{"formula": "a-SiO₂ (4.1 Si-CH₃/nm²)", "case": "surface C atom (bonded to 3 H, and to C of the adsorbate; 2.2 Å above the adsorbate-free surface's top heavy atom) beside reacted hexafluorobutadiene (split into C5H3F5 (with CH3 from the slab, with no bond to the surface) and F (on Si)), coverage 0.69 per nm²", "xc": "r²SCAN ΔSCF on r²SCAN+rVV10 geometries", "remark": "its lab check passed, but had no case like this; one small patch, and a learned potential made the glass; other products may be lower", "C 1s binding energy (referenced to the vacuum level of the adsorbate-free surface, calibrated to one measured line) [eV]": 290.82}